Simulation summary

Calculations on cubic intermetallic CrGa (space group Pm-3m, No. 221) (ε = +1.6% along [111], all other strain components zero) with r²SCAN yield a computed band gap of 0.0 eV.

With HSE, we obtain for rhombohedral Pb$_4$CdS$_3$Se$_2$ (space group R3m, No. 160) (+1.5% biaxial strain parallel to (11-20)) a computed band gap of 1.0 eV.

With HISS, we obtain for trigonal intermetallic MnFe (space group P-3m1, No. 164) a computed band gap of 0.0 eV.

With HSE, we obtain for hexagonal calcium niobium boride CaNbB$_4$ (space group P6/mmm, No. 191) a computed band gap of 0.0 eV.

With MN12-SX, we obtain for C2N4O4Te3 (space group C2/c) (at 1.5 GPa) a computed band gap of 1.1 eV.

With HSE, we obtain for rhombohedral rubidium copper arsenide Rb$_5$CuAs$_2$ (space group R-3m, No. 166) (with the lattice vectors of Cs$_5$CuAs$_2$) a computed band gap of 0.7 eV.

With r²SCAN+D3(BJ), we obtain for C18H10Cl2N2O4 (space group P21/c) a computed band gap of 0.0 eV.

With HSE, we obtain for Y2InGaAl3As7 (space group Cm) a computed band gap of 1.7 eV.

With HSEsol, we obtain for ReMo2Se4Te2 (space group P3m1) a computed band gap of 0.0 eV.

Calculations on tetragonal mercury tantalum oxide HgTa$_2$O$_6$ (space group P4$_2$/mnm, No. 136) ((001) in-plane biaxial strain of +3%, no out-of-plane cell relaxation) with HSE yield a computed band gap of 3.5 eV.

With DFT-LDA, we obtain for orthorhombic CuSbS (space group Pmn2$_1$, No. 31) a computed band gap of 0.0 eV.

Calculations on monoclinic intermetallic TiNiAl$_4$ (space group P2/c, No. 13) with HSE yield a computed band gap of 0.0 eV.

With HSE, we obtain for Ni2Se3 (space group R-3) (-0.5% biaxial strain in the (0001) plane) a computed band gap of 0.0 eV.

With TPSS, we obtain for monoclinic BaO$_6$Br$_2$ (space group C2/c, No. 15) a computed band gap of 4.6 eV.

Calculations on tetragonal vanadium cobalt antimonide V$_4$Co$_5$Sb$_5$ (space group I-4, No. 82) (+2% biaxial strain parallel to (100)) with HSE (remark: doubtful: the step to a band edge, which was taken from another method's bands, may not hold here) yield a computed band gap of 1.3 eV.

With GGA-PBEsol, we obtain for tetragonal Mg$_2$Ti$_2$Ir$_2$InAl (space group P-4m2, No. 115) (+0.5% biaxial strain parallel to (001)) a computed band gap of 0.8 eV.

With DFT-LDA, we obtain for trigonal CaAt$_2$ (space group P-3m1, No. 164) a computed band gap of 2.8 eV.

With GGA-PBEsol, we obtain for MgFeO2 (space group Pmmm) a computed band gap of 0.0 eV.

With HSE, we obtain for tetragonal Mg$_2$HgS$_2$Te (space group I-4m2, No. 119) (with the lattice vectors of Cd$_2$HgS$_2$Te) a computed band gap of 1.7 eV.

With r²SCAN+SOC, we obtain for orthorhombic intermetallic BaCa$_2$Hg$_4$ (space group Immm, No. 71) a computed band gap of 0.0 eV.

With r²SCAN+rVV10, we obtain for orthorhombic intermetallic NiCu$_6$ (space group Fmmm, No. 69) a computed band gap of 0.0 eV.

With GGA-PBEsol, we obtain for In3AlN2Sb2 (space group Pmm2) a computed band gap of 0.0 eV.

Calculations on tetragonal intermetallic HfTiNbSn (space group P4mm, No. 99) (+0.8% biaxial strain parallel to (001)) with HISS yield a computed band gap of 0.0 eV.

Calculations on triclinic C$_9$Fe$_3$O$_9$Te$_2$ (space group P-1, No. 2) with HSE yield a computed band gap of 2.5 eV.

With optB88-vdW, we obtain for monoclinic mercury nitride HgN$_3$ (space group P2$_1$/c, No. 14) (at 2 GPa) a computed band gap of 2.3 eV.

Calculations on rhombohedral intermetallic Mo$_2$W$_5$ (space group R-3m, No. 166) (with the lattice vectors of Ta$_2$W$_5$) with r²SCAN+D3(BJ)-ATM+SOC yield a computed band gap of 0.0 eV.

Calculations on tetragonal intermetallic HfMn$_2$Ni$_9$ (space group I4/mmm, No. 139) (ordered I4/mmm structure with 56% unlike-atom pairs) with PBEsol+DMFT yield a computed band gap of 0.0 eV.

With WC, we obtain for orthorhombic rhodium lead arsenide Rh$_2$PbAs (space group Pmc2$_1$, No. 26) (with the lattice vectors of Rh$_2$GeAs) a computed band gap of 0.0 eV.

With DFT-LDA, we obtain for orthorhombic CH$_4$N$_2$Se (space group Pmc2$_1$, No. 26) (at 2 GPa) a computed band gap of 2.6 eV.

Calculations on orthorhombic WGeO$_4$ (space group Pnna, No. 52) (+1% biaxial strain parallel to (001)) with r²SCAN yield a computed band gap of 1.5 eV.

With GGA-PBEsol, we obtain for tetragonal V$_6$ON$_5$ (space group I4/mmm, No. 139) (with the lattice vectors of Nb$_6$ON$_5$) a computed band gap of 0.0 eV.

With HSE, we obtain for KMgBiI6 (space group P312) a computed band gap of 3.6 eV.